Calculated properties

amorphous InGaZnO4, Zn atom (bonded to 4 O at 1.88 to 2.12 Å), undefected host, quenched structure no. 7; LAK on r²SCAN geometries (remark: such values missed their lab check; a learned potential made the glass); C_Q(⁶⁷Zn) 31.1 MHz